Calculations on Na4GaICl4 in C2/m with r²SCAN yield a density of 2.799 g/cm³, a mean distance to the nearest neighbour of 2.839 Å, a lattice constant a of 13.85 Å, a lattice constant b of 4.150 Å, a lattice constant c of 10.20 Å and a β of the conventional cell of 119.4 °.